Calculated properties

a free-standing (001) film of 6 cation layers cut from antipolar orthorhombic (Pbca) ZrO2, indexed on a 10.1 × 5.3 × 5.1 Å cell, bare, doped with 1 Sr for Zr and 1 O vacancy per 53 Å² cell, dopants in the second cation layer
functional: r2SCAN+rVV10
remark: this method missed its lab check; includes a lasting rearrangement of the host; the doped film is only metastable with the dopants in the middle; includes a rearrangement of a face with the dopants in the middle
segregation energy from the film's middle (negative if favorable): -1.178 eV per Sr

free-standing (001) slab of monoclinic (P21/c) Hf0.5Zr0.5O2 with 6 cation layers, Hf and Zr in alternate planes, 2×1 cell, bare, doped with 1 Sr for Hf and 1 O vacancy per 53 Å² cell, dopants in the second cation layer at the face with the lower vacuum level before doping
functional: one-shot HSE06 on r2SCAN+rVV10 orbitals and geometries
remark: the same calculation in r2SCAN+rVV10 missed its lab check; includes a lasting rearrangement of the host
segregation energy from the film's middle (negative if favorable): -0.919 eV per Sr